Calculated properties

When gaseous SiH2(PMe3) (name: dihydrido(trimethylphosphine)silicon) is calculated with G0W0@ωB97X-D3(BJ)//ωB97X-D3(BJ) (remark: not checked against measurements), the binding energy of occupied level 11, counted from the highest, with levels of like energy grouped is 23.2 eV and the binding energy of occupied level 12, counted from the highest, with levels of like energy grouped is 25.1 eV. We ran HSE06 on a Pt atom occupying a Ga lattice site (Pt<sub>Ga</sub>) in AsGa (charge +1, spin 1, about Cs symmetry, nucleus: As with 1 Pt at 2.43 Å and 3 Ga at 2.46 to 2.50 Å, 2.43 Å from the atom with the most spin, mean of 2 alike) (remark: the ground state is unsure; sensitive to the k-mesh; the isotropic part lacks core polarization; in a test radical the isotropic part was over 25% off the all-electron value) and found that its isotropic hyperfine coupling to arsenic-75 is 48.8 MHz and its axial component T of the As-75 hyperfine tensor (A∥ = a<sub>iso</sub> + 2T) is 29.1 MHz. When interstitial Au in monoclinic As2Se3 (P21/c) is calculated with r2SCAN+rVV10 with HSE06 band edges (remark: a lower state may be missing; spin-orbit coupling matters here, and is left out; less sure for a partly filled d or f shell; a charge may not be stable; an unsure finite-size correction), the charge-state transition level (3+/2+) referenced to the VBM is 0.07 eV and the charge-state transition level (3+/2+) under the CBM is 1.93 eV. We ran r²SCAN on Ag interstitial in a-LaAlO<sub>3</sub> (defect charge +1, E<sub>F</sub> at mid-gap, mean over cells (lowest-energy site in each)) (remark: not checked against measurements; a learned potential made the glass) and found that its solution energy with respect to elemental bulk Ag is 1.35 eV and its formation energy with μ_Ag set to the energy of an isolated Ag atom is -1.52 eV. We ran TASK on near-interface Al_In in an a-Al<sub>2</sub>O<sub>3</sub>/a-In<sub>3</sub>GaZn<sub>2</sub>O<sub>8</sub> stack (depth in a-Al<sub>2</sub>O<sub>3</sub> = 0.1 Å, relative to interface 1) (remark: one site in one model; one charge is only metastable; the glass itself may hold the carrier; involves a charge at which the stack's own anions bond to each other; the same calculation in HSE06 missed its lab check) and found that its +2/+1 CTL referenced to the VBM of amorphous In<sub>3</sub>GaZn<sub>2</sub>O<sub>8</sub> is -0.20 eV and its +2/0 CTL referenced to the VBM of amorphous In<sub>3</sub>GaZn<sub>2</sub>O<sub>8</sub> is -0.23 eV. We ran r2SCAN+rVV10//rev-vdW-DF2 on the reaction chd* → cyclo[CH2CHCHCHCHCH]* + H* on Ru(0001) precovered with 1.9 chd per nm² (1.59 nm² cell, chd: 1,3-cyclohexadiene) (remark: the same calculation in rev-vdW-DF2 missed its lab check on clean surfaces' barriers) and found that its intrinsic activation energy of the surface step, from the adsorbed reactant is 0.15 eV. When an O atom (neighbours Ga at 1.85 Å (which has 5 O), In at 2.08 Å (6 O), In at 2.15 Å (6 O)) in amorphous In-Ga-Zn-O (In:Ga:Zn = 3:2:1) (melt-quench model no. 7, without defects, 1 eV smearing, energy calibration from the experimental ZnO peak position) is calculated with r2SCAN with half a core hole (remark: not checked against measurements; a learned potential made the glass), the σ<sub>peak</sub> (O K-edge absorption, 1st of 3 peaks) is 0.93 Mb, the absolute height of the 2nd of 3 peaks in the oxygen K-edge absorption spectrum is 1.06 Mb and the oxygen K-edge X-ray absorption cross section at peak 3 of 3 is 0.45 Mb. When Si dopant at the fcc-Cu Σ19[1-10](331) STGB (area per solute atom of 1.11 nm²) is calculated with r²SCAN (remark: not checked against measurements), the ΔE<sub>seg</sub>,FS from substitutional bulk Cu, minimum-energy site on either fracture surface, negative if bound is -0.46 eV. When Cl<sub>2</sub> on aminated monoclinic-phase HfO<sub>2</sub>(001), 3.8 μ₂-NH<sub>2</sub> and 3.8 μ₂-OH per nm² (undissociated, 0.95 molecules/nm²) is calculated with r2SCAN+rVV10 (remark: the surface is metastable, as it has a lower form; at best metastable, as a reacted form is lower in r2SCAN+rVV10; a bond of the surface opens), the Q<sub>Bader</sub>(adsorbate), net is -0.48 e and the adsorption-induced change in vacuum level, ΔE<sub>vac</sub> is 0.93 eV. We ran HSE06 on r2SCAN geometries on an O atom (bonded to 1 In and 2 Ga; 2.86 Å from the defect) at an O vacancy (charge 0; the missing O was bonded to 4 Ga; nearest metals Ga at 1.5 Å, Ga at 2.0 Å, Ga at 2.3 Å, Ga at 2.4 Å and Ga at 3.3 Å) in amorphous In-Ga oxide (In:Ga = 1:5) (remark: such values missed their lab check; a learned potential made the glass) and found that its ¹⁷O quadrupole coupling constant (C_Q) is 6.35 MHz. We ran LAK on r2SCAN geometries on an O atom (bonded to 3 Ga; 2.38 Å from the defect) at an O vacancy with one H 2.1 Å away (charge -1; as H on metal; the missing O was bonded to 3 Ga; the metals nearest to the vacant site are Ga at 1.4 Å, Ga at 1.6 Å, Ga at 2.2 Å, Ga at 3.2 Å and Ga at 3.6 Å) in non-crystalline Ga<sub>2</sub>O<sub>3</sub> (remark: such values missed their lab check; a learned potential made the glass; metals trap two of the electrons) and found that its ¹⁷O quadrupole coupling constant (C_Q) is 4.50 MHz. When Ge interstitial in a-Ru<sub>80</sub>P<sub>20</sub> (initially placed in the largest voids and relaxed, averaged over sites) is calculated with RPBE on r2SCAN geometries (remark: not checked against measurements; a learned potential made the glass; other atoms move most in some hops), the transition-state solution energy for the easiest hop, relative to bulk germanium is 1.23 eV. When the etch step (*O)2SiCl2 + HCl(g) → (*O)SiCl3 + *OH (HCl breaking the Si-O back bond; once the site has reacted with 1 HCl) on low-cristobalite SiO<sub>2</sub>(101) carrying 4.9 single silanol (≡Si–OH) sites per nm² (1.63 nm² surface cell) is calculated with rev-vdW-DF2//r2SCAN+rVV10 (remark: r2SCAN+rVV10 missed its lab check on barriers), the activation energy from the adsorbed state is 1.71 eV, the transition-state energy minus the sum of the isolated reactant energies is 1.29 eV and the E<sub>a</sub> (reverse) is 0.64 eV. We ran r²SCAN on a Zn atom (bonded to 3 O and 1 H; to 4 O without the defect; 1.81 Å from the defect) at an O vacancy holding one H (charge +1; as H on metal; the missing O was bonded to 1 Ga and 2 Zn; nearest metals Ga at 1.8 Å, Zn at 2.1 Å, Zn at 2.8 Å, Zn at 3.2 Å and Zn at 3.3 Å) in amorphous In-Ga-Zn-O (In:Ga:Zn = 1:1:4) (remark: not checked against measurements; a learned potential made the glass; without the cell's charged background, about 0.2 eV higher per unit of positive charge; with the core hole its sign may differ) and found that its initial-state Zn 1s core-level binding energy shift relative to the Zn average in the defect-free film is 0.81 eV and its initial-state Zn 1s core-level binding energy shift relative to the same atom in the defect-free structure is 0.90 eV. We ran r²SCAN on an In atom (bonded to 4 O; to 5 O without the defect; 2.42 Å from the defect) at an O vacancy (charge +2; the missing O was bonded to 2 In and 2 Zn; nearest metals In at 2.4 Å, In at 2.5 Å, Zn at 2.6 Å, Zn at 2.6 Å and Zn at 3.4 Å) in amorphous In-Zn oxide (In:Zn = 1:5) (remark: such values missed their lab check, which had only other elements; a learned potential made the glass) and found that its indium-115 quadrupolar coupling C_Q is -290 MHz and its quadrupolar asymmetry parameter η<sub>Q</sub> is 0.28. We ran HSE06-D3(BJ)//r2SCAN+rVV10 on the etch step (*Si)2(*SiH)Si• + NF3(g) → (*Si)2(*SiH)SiF + NF2(g) (the dangling bond taking F from NF3) on silicon (100) surface in the 2×1 reconstruction with one hydrogen atom at each end of every dimer (1.18 nm² surface cell) (remark: its k-points omit Γ, so the gap may be too wide) and found that its calculated band gap of the thin slab before the reaction step, including surface states is 1.48 eV, its vacuum-aligned HOMO level of the starting slab is -5.30 eV, its pre-reaction lowest unoccupied energy level of the slab with respect to vacuum is -3.82 eV, its calculated electronic gap of the thin slab model at the TS geometry, counting surface states is 1.32 eV, its calculated E<sub>g</sub> (thin slab with surface states, after the step, any gaseous product desorbed) is 2.09 eV and its vacuum-aligned highest occupied level of the product slab, free of gaseous products is -5.70 eV. We ran LDA on the 8-formula-unit perovskite SrZrO<sub>3</sub> cell containing 1 Al and 1 Nb in place of Zr atoms (stress-free P-1 structure, most stable ordering found, pseudocubic frame with a ≤ b ≤ c) (remark: the same calculation in r2SCAN+rVV10 missed its lab check) and found that its frequency of the a-polarised soft phonon is 59 cm^-1, its polar soft-mode frequency ω<sub>SM</sub> along b is 59 cm^-1, its frequency of the soft mode polarized along c is 59 cm^-1, its soft-mode fraction of the ionic dielectric constant along a is 0.25, its soft-mode fraction of the ionic dielectric tensor component ε<sub>ion</sub>,bb is 0.46 and its soft-mode dielectric strength normalised to the sum over all polar phonons (E ∥ c) is 0.27. We ran HSE06 on a C–Ca defect pair (C<sub>Al</sub>–Ca<sub>Al</sub>) in α-Al<sub>2</sub>O<sub>3</sub> (charge -3, spin 1/2, about C1 symmetry, nucleus: O with 1 C at 1.46 Å and 3 Al at 1.88 to 2.07 Å, 1.46 Å from the atom with the most spin) and found that its ¹⁷O HFC principal value A<sub>ii</sub> (lowest in magnitude) is -6.86 MHz, its principal component of A(¹⁷O) with the second-largest magnitude is -8.42 MHz, its oxygen-17 hyperfine interaction tensor eigenvalue farthest from zero is -35.2 MHz and its core-polarisation term of the isotropic ¹⁷O HFCC is 5.13 MHz. When polar orthorhombic HfO<sub>2</sub> (space group 29) with cation-site Mg at 6.25% and compensating O vacancies on 3.12% of the O sublattice ((111) thin film under -2% epitaxial strain, equal biaxial, one Hf<sub>30</sub>Mg<sub>2</sub>O<sub>62</sub> SQS supercell, single-domain, Cartesian 1 along the longest lattice vector of the polar cell, 3 along +P with fluorite as the zero of polarization) is calculated with r2SCAN+rVV10 (remark: not checked against measurements), the elastic tensor component C<sub>11</sub> is 414 GPa, the elastic tensor component C<sub>22</sub> is 412 GPa, the elastic tensor component C<sub>33</sub> is 416 GPa, the elastic tensor component C<sub>23</sub> is 145 GPa, the elastic tensor component C<sub>13</sub> is 134 GPa and the elastic tensor component C<sub>12</sub> is 172 GPa. When an O atom (bonded to 2 In and 2 Ga at 1.86 to 2.60 Å) in amorphous ternary oxide containing indium and gallium in a mole ratio of 1 to 1 (pristine structure from quench run 5) is calculated with r²SCAN (remark: such values missed their lab check; a learned potential made the glass), the ¹⁷O quadrupole coupling constant (C_Q) is -3.54 MHz and the quadrupolar asymmetry parameter η<sub>Q</sub> is 0.58. When a F–Mg defect pair (F<sub>N</sub>–Mg<sub>Ga</sub>) in GaN (defect charge 0, electron spin 1/2, point symmetry ~C1) is calculated with HSE06 (remark: this charge is never the stable one), the total fluorine spin population is 0.13 electrons, the total gallium spin population is 0.50 electrons, the total magnesium spin population is 0.03 electrons and the total nitrogen spin population is 0.34 electrons. We ran optB86b-vdW on r2SCAN geometries on Ga dissolved in Si<sub>2</sub>W (#139) (chemical potentials bounded by the elemental phases or spontaneous vacancy formation, competing compounds not considered) (remark: not checked against measurements; may not be converged with the cell's size; a lower, disordered structure isn't counted; this route is in doubt) and found that its equilibrium E<sub>a</sub> for interstitial diffusion from the ground-state site, W-rich is 6.65 eV and its equilibrium E<sub>a</sub> for interstitial diffusion from the ground-state site, Si-rich is 6.19 eV. When the transition state for diffusion of F into the N-terminated ε-TaN(10-11) surface (1.2 F/nm², most stable surface site ↔ most stable subsurface site within the top 2.15 Å) is calculated with rev-vdW-DF2 (remark: the saddle leads to a state with a displaced host atom), the vertical position of F above the clean surface's outermost atoms is -2.52 angstrom, the F–Ta nearest-neighbour distance is 2.13 angstrom, the F–N nearest-neighbour distance is 2.37 angstrom and the net charge on fluorine (Bader partitioning) is -0.78 e. When an O atom (bonded to 2 In and 1 Zn; 3.10 Å from the defect) at an O vacancy (charge 0; the missing O was bonded to 3 In and 1 Zn; nearest metals In at 1.9 Å, In at 2.2 Å, Zn at 2.5 Å, In at 2.6 Å and Ga at 3.2 Å) in amorphous In-Ga-Zn-O (In:Ga:Zn = 4:1:1) is calculated with r²SCAN (remark: such values missed their lab check; a learned potential made the glass), the ¹⁷O quadrupole coupling constant (C_Q) is 5.34 MHz and the quadrupolar asymmetry parameter η<sub>Q</sub> is 0.50. When a parallel bilayer of MgI2 midway between AbC AbC and AbC BcA stacking (stacking listed bottom to top, anions in uppercase) is calculated with r2SCAN+rVV10 (remark: not checked against measurements), the total energy relative to the AbC AbC-stacked bilayer is 14.23 meV per unit cell and the d<sub>int</sub> (distance between the layers' facing atomic planes) is 3.709 angstrom. When a free-standing (111) slab of polar orthorhombic (Pca21) ZrO<sub>2</sub> with 6 cation layers (polar axis c, with 1 × (OH⁻ added on the positive face and H⁺ added on the negative face), doped with 1 Ge for Zr per 46 Å² cell, dopants in the outermost cation layer at the polarization's negative face) is calculated with r2SCAN+rVV10 (remark: not checked against measurements; includes a lasting rearrangement of the host), the energy of solution of germanium from rutile GeO<sub>2</sub>, forming monoclinic ZrO<sub>2</sub> is 0.631 eV per Ge. When Co at an interstitial site (Co<sub>i</sub>) in fluorite CaF<sub>2</sub> (at the energy minimum of the migration path) is calculated with r²SCAN (remark: not checked against measurements), the relaxation volume for q = +1, E<sub>F</sub> at the VBM is 9.6 Å^3 and the defect relaxation volume in charge state +1 at E<sub>F</sub> = E<sub>CBM</sub> is 20.4 Å^3. When interstitial Pt in BN (F-43m) is calculated with HSE06 (remark: a lower state may be missing; a further charge may be stable; this method missed its lab check), the max. stable charge state q is 2 e. When interstitial N near the interface of SiO2 on Si3N4 (3.1 Å into the amorphous Si3N4 from interface 1, bonded to 1 N + 2 Si at charge +1, bonded to 3 Si at charge -3) is calculated with HSE06 (remark: one site in one model; this method missed its lab check), the 0/-1 CTL referenced to the VBM of amorphous Si<sub>3</sub>N<sub>4</sub> is 1.57 eV, the thermodynamic transition level (0/-1), energy below the conduction band minimum of amorphous Si<sub>3</sub>N<sub>4</sub> is 2.87 eV, the 0/-1 CTL referenced to the VBM of amorphous SiO<sub>2</sub> is 3.99 eV, the thermodynamic transition level (0/-1), energy below the conduction band minimum of amorphous SiO<sub>2</sub> is 3.48 eV, the -1/-3 CTL referenced to the VBM of amorphous Si<sub>3</sub>N<sub>4</sub> is 3.24 eV and the thermodynamic transition level (-1/-3), energy below the conduction band minimum of amorphous Si<sub>3</sub>N<sub>4</sub> is 1.21 eV. We ran PBEsol on HSE06 geometries on the complex formed by a Si antisite on the C site and a vanadium atom occupying a Si lattice site in 4H-CSi (#186) (4H polytype, charge +2, spin 1/2, on the hexagonal site of C and the hexagonal site of Si, about Cs symmetry, nucleus: Si with 4 C at 1.86 to 1.93 Å and 1 V at 2.64 Å, 2.64 Å from the atom with the most spin) and found that its spin density integrated over the atom's Voronoi cell is 0.020 electrons. When germanium (space group Fd-3m) substitutionally doped with beryllium to 6.8×10²⁰ atoms/cm³ (1.56 atomic percent) (periodic charge-neutral doping, pristine r2SCAN lattice constants, SOC not included, using the L-valley conduction band edge) is calculated with HSE06 on r2SCAN geometries (remark: not checked against measurements), the Fermi level position below the valence band maximum is 0.487 eV and the depth of E<sub>F</sub> below the CB edge is 1.130 eV. When Au on Mo's site in Mo2C (Pbcn) is calculated with r²SCAN (remark: not checked against measurements), the dissolution energy of Au with elemental bulk Au and Mo as reference states is 2.91 eV.